Simulation summary

amorphous In-Ga oxide (In:Ga = 1:2), metal atom (of those within 4 Å) whose 1s level changes most at an O vacancy (charge +2)
functional: HSE06 on r2SCAN geometries
remark: such values missed their lab check; a learned potential made the glass; some sites include a lasting rearrangement of the glass
mean abs(C_Q) of ⁷¹Ga for 6 sites with Ga as that atom: 29.0 MHz
magnitude of the weakest ⁷¹Ga NMR quadrupolar coupling C_Q among 6 such Ga sites: 11.5 MHz
highest gallium-71 quadrupolar coupling magnitude C_Q across 6 sites where the atom is gallium: 63.6 MHz
1σ width of the distribution of ⁷¹Ga quadrupolar coupling magnitudes C_Q over 6 sites where that atom is gallium: 18.3 MHz

amorphous In-Ga-Zn-O (In:Ga:Zn = 1:3:2), nearest metal to an H on metal at an O vacancy holding two H (charge +2)
functional: HSE06 on r2SCAN geometries
remark: such values missed their lab check; a learned potential made the glass; some sites include a lasting rearrangement of the glass
mean abs(C_Q) of ⁷¹Ga for 6 sites with Ga as that atom: 13.8 MHz
magnitude of the weakest ⁷¹Ga NMR quadrupolar coupling C_Q among 6 such Ga sites: 7.9 MHz
highest gallium-71 quadrupolar coupling magnitude C_Q across 6 sites where the atom is gallium: 20.0 MHz
1σ width of the distribution of ⁷¹Ga quadrupolar coupling magnitudes C_Q over 6 sites where that atom is gallium: 4.4 MHz

amorphous form of Ga₂O₃, nearest metal to an H on metal at an O vacancy holding two H (charge 0)
functional: LAK on r2SCAN geometries
remark: such values missed their lab check; a learned potential made the glass
mean abs(C_Q) of ⁷¹Ga for 8 sites with Ga as that atom: 20.1 MHz
magnitude of the weakest ⁷¹Ga NMR quadrupolar coupling C_Q among 8 such Ga sites: 4.7 MHz
highest gallium-71 quadrupolar coupling magnitude C_Q across 8 sites where the atom is gallium: 40.6 MHz
1σ width of the distribution of ⁷¹Ga quadrupolar coupling magnitudes C_Q over 8 sites where that atom is gallium: 11.3 MHz

amorphous In-Ga-Zn-O (In:Ga:Zn = 1:3:6), nearest metal to an H on metal at an O vacancy holding two H (charge 0)
functional: HSE06 on r2SCAN geometries
remark: such values missed their lab check; a learned potential made the glass; some sites include a lasting rearrangement of the glass
mean abs(C_Q) of ⁷¹Ga for 4 sites with Ga as that atom: 23.6 MHz
magnitude of the weakest ⁷¹Ga NMR quadrupolar coupling C_Q among 4 such Ga sites: 15.2 MHz
highest gallium-71 quadrupolar coupling magnitude C_Q across 4 sites where the atom is gallium: 31.5 MHz
1σ width of the distribution of ⁷¹Ga quadrupolar coupling magnitudes C_Q over 4 sites where that atom is gallium: 8.2 MHz

a-InGaO (In:Ga = 1:5), nearest metal to an H on metal at an O vacancy holding one H (charge -1; with two electrons trapped on metals)
functional: DFT (r2SCAN)
remark: such values missed their lab check; a learned potential made the glass; some sites include a lasting rearrangement of the glass; most sites are probably less stable than at charge +1
mean abs(C_Q) of ⁷¹Ga for 6 sites with Ga as that atom: 19.3 MHz
magnitude of the weakest ⁷¹Ga NMR quadrupolar coupling C_Q among 6 such Ga sites: 8.5 MHz
highest gallium-71 quadrupolar coupling magnitude C_Q across 6 sites where the atom is gallium: 30.7 MHz
1σ width of the distribution of ⁷¹Ga quadrupolar coupling magnitudes C_Q over 6 sites where that atom is gallium: 7.3 MHz

amorphous form of InGaZnO₄, nearest metal to an H on metal at interstitial H (charge -1)
functional: HSE06 on r2SCAN geometries
remark: such values missed their lab check; a learned potential made the glass; some sites aren't minima in HSE06; some sites include a lasting rearrangement of the glass; most sites probably have a lower form
mean abs(C_Q) of ⁷¹Ga for 17 sites with Ga as that atom: 20.0 MHz
magnitude of the weakest ⁷¹Ga NMR quadrupolar coupling C_Q among 17 such Ga sites: 6.7 MHz
highest gallium-71 quadrupolar coupling magnitude C_Q across 17 sites where the atom is gallium: 37.7 MHz
1σ width of the distribution of ⁷¹Ga quadrupolar coupling magnitudes C_Q over 17 sites where that atom is gallium: 9.5 MHz
size of the quadrupole coupling C_Q of ⁷¹Ga (mean over the 8 sites where it's bonded to 3 O and 1 H): 20.1 MHz
size of the quadrupole coupling C_Q of ⁷¹Ga (mean over the 7 sites where it's bonded to 4 O and 1 H): 23.0 MHz

amorphous In-Ga-Zn oxide (In:Ga:Zn = 1:1:2), nearest metal to an H on metal at interstitial H (charge -1)
functional: LAK on r2SCAN geometries
remark: such values missed their lab check; a learned potential made the glass; some sites include a lasting rearrangement of the glass; most sites probably have a lower form
mean abs(C_Q) of ⁷¹Ga for 5 sites with Ga as that atom: 17.0 MHz
magnitude of the weakest ⁷¹Ga NMR quadrupolar coupling C_Q among 5 such Ga sites: 16.0 MHz
highest gallium-71 quadrupolar coupling magnitude C_Q across 5 sites where the atom is gallium: 19.6 MHz
1σ width of the distribution of ⁷¹Ga quadrupolar coupling magnitudes C_Q over 5 sites where that atom is gallium: 1.5 MHz

a-GaZnO (Ga:Zn = 5:1), nearest metal to an H on metal at an O vacancy holding one H (charge -1; with two electrons trapped on metals)
functional: HSE06 on r2SCAN geometries
remark: such values missed their lab check; a learned potential made the glass; most sites are probably less stable than at charge +1
mean abs(C_Q) of ⁷¹Ga for 4 sites with Ga as that atom: 20.7 MHz
magnitude of the weakest ⁷¹Ga NMR quadrupolar coupling C_Q among 4 such Ga sites: 13.8 MHz
highest gallium-71 quadrupolar coupling magnitude C_Q across 4 sites where the atom is gallium: 23.9 MHz
1σ width of the distribution of ⁷¹Ga quadrupolar coupling magnitudes C_Q over 4 sites where that atom is gallium: 4.8 MHz